{"formula": "Y2Mn2O7", "sg": "No. 227", "xc": "r2SCAN", "shear elastic modulus [GPa]": 121, "Young's modulus [GPa]": 306}
{"formula": "Fe2Ga2VO8", "sg": "C2/m", "xc": "r2SCAN+U", "shear elastic modulus [GPa]": 72, "Young's modulus [GPa]": 188}
{"formula": "ZrNb2MoAs4", "sg": "Pm", "xc": "r2SCAN", "shear elastic modulus [GPa]": 75, "Young's modulus [GPa]": 191}
{"formula": "MgV2O3", "sg": "No. 164", "xc": "r2SCAN+U", "shear elastic modulus [GPa]": 114, "Young's modulus [GPa]": 282}
{"formula": "Ca2Fe3Si4", "sg": "No. 63", "xc": "r2SCAN", "shear elastic modulus [GPa]": 59, "Young's modulus [GPa]": 146}
{"formula": "Mg3InN3", "sg": "R3m", "xc": "r2SCAN", "shear elastic modulus [GPa]": 63, "Young's modulus [GPa]": 162}
{"formula": "BaPbAc2Ni2Ru2O12", "sg": "No. 148", "xc": "r2SCAN", "shear elastic modulus [GPa]": 65, "Young's modulus [GPa]": 171}
{"formula": "Pa2SiC2", "sg": "No. 139", "xc": "PBEsol", "shear elastic modulus [GPa]": 96, "Young's modulus [GPa]": 244}
{"formula": "TiW2CoB3", "sg": "No. 63", "xc": "r2SCAN", "shear elastic modulus [GPa]": 225, "Young's modulus [GPa]": 547}
{"formula": "RbMo3Se3", "sg": "No. 176", "xc": "r2SCAN+rVV10", "shear elastic modulus [GPa]": 23, "Young's modulus [GPa]": 57}
{"formula": "NaLiSrS2", "sg": "No. 156", "xc": "r2SCAN+rVV10", "shear elastic modulus [GPa]": 24, "Young's modulus [GPa]": 61}
{"formula": "hauerite (manganese disulfide)", "sg": "No. 205", "xc": "r2SCAN+rVV10", "shear elastic modulus [GPa]": 41, "Young's modulus [GPa]": 102}
{"formula": "Fe5CoPd2N2", "sg": "No. 139", "xc": "r2SCAN", "shear elastic modulus [GPa]": 74, "Young's modulus [GPa]": 199}
{"formula": "Rb3SeS2", "sg": "No. 150", "xc": "r2SCAN+rVV10", "shear elastic modulus [GPa]": 8, "Young's modulus [GPa]": 21}
{"formula": "LiMn2", "sg": "No. 139", "xc": "r2SCAN", "shear elastic modulus [GPa]": 35, "Young's modulus [GPa]": 85}
{"formula": "Ti6Cr6SnGe5", "sg": "No. 11", "xc": "r2SCAN", "shear elastic modulus [GPa]": 70, "Young's modulus [GPa]": 174}